Task: estimate the PW91 result for a (001) film of MnSe (about 8 Å thick, with Zn for the outermost Mn).
Answer: DOS within ~0.2 eV of E<sub>F</sub> 0.370 states/eV per atom, spin polarization ratio near the Fermi energy 35.84 % and maximum site-projected spin moment 4.008 μ_B

Q: What does WC give for orthorhombic tantalum niobium carbide TaNb<sub>2</sub>C<sub>3</sub>(0 1 0) surface (Immm) (6.7 Å thick film) (remark: doubtful)?
A: The DOS within ~0.2 eV of E<sub>F</sub> is 0.372 states/eV per atom.

Task: estimate the DFT (PBEsol) result for rhombohedral ordered InP<sub>0.5</sub>As<sub>0.5</sub>(11-20) surface (R-3m) (5.9 Å thick film).
Answer: DOS within ~0.2 eV of E<sub>F</sub> 0.774 states/eV per atom

Q: What does DFT (PBE) give for a sheet of MoReSe4 (C2/m) (1 layer)?
A: The DOS within ~0.2 eV of E<sub>F</sub> is 0.422 states/eV per atom.

Task: estimate the DFT (r2SCAN) result for rhombohedral Hf<sub>2</sub>CO(10-10) surface (R-3m) (4.7 Å thick film).
Answer: DOS within ~0.2 eV of E<sub>F</sub> 0.376 states/eV per atom

Q: What does MS2 give for a sheet of 3R-NbSe2 (R3m) (1 layer)?
A: The DOS within ~0.2 eV of E<sub>F</sub> is 0.865 states/eV per atom.

Q: What does DFT (PBE) give for fcc silver(0 0 1) surface (10.3 Å thick film)?
A: The DOS within ~0.2 eV of E<sub>F</sub> is 0.250 states/eV per atom.

Task: estimate the PBE+D3(BJ) result for monoclinic NbMoS<sub>3</sub>Se (Cm).
Answer: DOS within ~0.2 eV of E<sub>F</sub> 0.470 states/eV per atom